HSEsol gives the (11-20) facet of Cd2MgSe2Te (P3m1, No. 156) (6.6 Å slab) a theoretical smallest direct gap of 2.535 eV.
DFT (r2SCAN) gives a Te atom occupying a Sb lattice site in Th3Sb4 (I-43d, No. 220) (1 in every 16 substituted) a theoretical largest eigenvalue gap in the neighborhood of the Fermi level of 0.243 eV and a theoretical energy separation between the highest filled and lowest empty states of 0.000 eV.
DFT-LDA predicts that Hg substituting for Ga (site 2 of 6) in a sheet of Ga6Te5Se (1 in 18) (remark: doubtful) has a total spin magnetic moment of the cell of 0.000 Bohr magnetons and a largest atomic spin magnetic moment of 0.000 Bohr magnetons.
DFT (r2SCAN) gives a Zn atom occupying a Mg lattice site (site 4 of 5) in ordered Mg3In0.75Ga0.25 (P4/mmm, No. 123) (1 in every 48 substituted) a substitution energy of 0.22 eV.
DFT (r2SCAN) predicts that V6CrRu5 (Immm) has an incompressibility of 269 GPa.
DFT (PBEsol) predicts that BiHfSr2O6 (C2/m, No. 12) has a volume of 14.5 A^3/atom.
PBEsol+U predicts that AlCr3Mn2Se8 (R-3m, No. 166) has a largest atomic spin magnetic moment of 4.471 Bohr magnetons.
BEEF-vdW predicts that a neutral H interstitial in ScRuRh2B (P4/mmm) (30-atom cell) has a mean density of states in a window of roughly ±0.4 eV centred on E_F of 0.579 states/eV per atom.
BEEF-vdW gives Ag2Pd9Cr (P4/mmm, No. 123) (remark: not the ground state) a mean density of states in a window of roughly ±0.4 eV centred on E_F of 1.099 states/eV per atom, a spin polarization ratio near the Fermi energy of 24.15 % and a largest atomic spin magnetic moment of 2.849 Bohr magnetons.
DFT (PBEsol) predicts that Ga3AuCa4 (Pmm2, No. 25) has a mean density of states in a window of roughly ±0.4 eV centred on E_F of 0.656 states/eV per atom.
r2SCAN+D3(BJ)-ATM predicts that Cu substituting for Mo in Mo3Al2C (P4132) (1 in 12) has a substitution energy of 0.91 eV.
DFT (r2SCAN) gives a neutral vacant Sr site (next to 4 Ga and 12 Zn) in Ga3Zn8Sr3 (P-1, No. 2) (28-atom cell, chemical potentials of the pure elements) a formation energy E_f of 2.14 eV.
DFT (PBEsol) predicts that the (100) surface of SrPdZnGa2 (I-4m2) (4.4 Å film) has a theoretical energy band gap of 0.00 eV.
HISS gives the (11-20) facet of Sr2P (R-3m, No. 166) (11.1 Å slab) a workfunction of 2.54 eV.
DFT (PBEsol) predicts that Cd3Hg2S4Te (Imm2) has an incompressibility of 56 GPa.
DFT (r2SCAN) gives the (11-20) surface of LaYSeS (R3m) (12.1 Å film) a workfunction of 2.33 eV.